Calculated properties

Task: estimate the LDA result for NaAgC2 in P4/mmm.
Answer: atomic volume 17.0 Å³/atom

Q: What does SevenNet-l3i5 (machine-learned potential) give for HfPtGe in P-62m?
A: The atomic volume is 17.3 Å³/atom.

Task: estimate the PBEsol result for CrNi3Mo4B4 in Aem2.
Answer: atomic volume 10.4 Å³/atom

Q: What does r²SCAN give for Hf6FeNi in I4/mmm?
A: The atomic volume is 18.7 Å³/atom.